First-principles data

compound	symmetry	case	functional	remark	result	observed
SnRb2BrI3	I4mm	-	HSE06 hybrid DFT	-	density 3.576 g/cm³; mean NN distance 3.156 Å; lattice parameter a 6.207 Å; c lattice constant 18.08 Å; d_avg (Rb site to first-shell neighbours) 4.024 Å	-
AlIn4AsSb4	R3m	-	PET-OMat-S (machine-learned potential)	-	K0 40 GPa	-
calcium stannate	P4/mbm	-	DFT-LDA	-	calculated direct gap Eg,dir 2.792 eV	-
1T-palladium diselenide	P-3m1	initially C2/m	r2SCAN meta-GGA	doubtful: it includes the strain energy of another functional's geometry	structural energy difference relative to the Pnnm form -31.83 meV per atom	-
Sc5GaInSb7	R3m	-	PET-OMat-S (machine-learned potential)	without LO-TO splitting	highest Γ-point phonon frequency 235 cm^-1	-
NiCr2SrF8	Cmmm	-	SOGGA	-	total magnetic moment per atom 0.72 μB per atom	-
PdPt2Fe2Mn	P4/mmm	using the MnFe2Pt2Ni cell parameters	r2SCAN meta-GGA	-	total magnetic moment per atom 1.90 μB per atom	-
TiPtPb	F-43m	-	SCAN	-	enthalpy of formation -0.80 eV/atom	-
Cu3SbSe4	Pc	-	SCAN+rVV10	-	DOS within ~0.4 eV of EF 0.515 states/eV per atom	-
beta-quartz silica	-	under uniaxial strain of -1.6% in the [0001] direction	DFT (PBEsol)	-	average electron effective mass 0.53 m_e	SiO2 (amorphous): electron mass 0.5 m_e (film, tunnelling effective mass, thermally grown thin oxide, Fowler-Nordheim tunnelling)
BiSn2Pd4Sb	F222	-	r2SCAN meta-GGA	-	DOS within ~0.2 eV of EF 0.462 states/eV per atom	-
AlAgGeS4	P1	-	HSE06 hybrid DFT	-	median optical transition energy E_med 6.876 eV	-
AlPtO4	Cmmm	-	PET-OMAD-S (machine-learned potential)	-	E − E(I41md ordering) 28.30 meV per atom	-
InGaPSb	R3m	+3% uniaxial strain along [11-20], other dimensions held	r2SCAN meta-GGA	-	mean NN distance 2.567 Å; smallest first-neighbour distance of antimony 2.669 Å; longest Sb bond length in the first coordination shell 2.808 Å	-
Hf3PtS7Se	P3m1	-	DFT-LDA	-	enthalpy of formation -1.36 eV/atom	-
Ru2Ni2Ti2ZrHf	P-4m2	-	r2SCAN-L	-	DOS within ~0.2 eV of EF 0.964 states/eV per atom	-
MoSe2	C2/m	at 1 GPa	optPBE-vdW	-	calculated band gap 0.00 eV	MoSe2 (P63/mmc) at ambient pressure: band gap 1.1 eV (indirect)
VTlF6	R-3	-	TASK	-	calculated direct gap Eg,dir 2.671 eV	-
tin(IV) fluoride	C2/c	-	HSE06+D3	-	calculated direct gap Eg,dir 4.854 eV; hole eff. mass (directional harmonic avg.) 1.728 m_e	-
SnTaS2Se2	P-3m1	-	HSE06 hybrid DFT	-	calculated band gap 0.00 eV	-
RhIn3	P42/mnm	-	r2SCAN meta-GGA	-	DOS within ~0.4 eV of EF 0.306 states/eV per atom	-
Ga2TeS	R3m	-	PET-MAD-S 1.6+D3(BJ) (machine-learned potential)	-	G_VRH 19.14 GPa; Young's modulus (Voigt–Reuss–Hill average) 47.88 GPa; C11 85.31 GPa; C12 23.17 GPa; C13 11.81 GPa; C33 43.29 GPa	-
C6H6Te6	P2_1/c	-	r2SCAN+D3(BJ)	-	calculated direct gap Eg,dir 2.077 eV	-
Mo5Co4Nb	P4/mmm	-	GAM	doubtful	DOS within ~0.2 eV of EF 1.103 states/eV per atom	-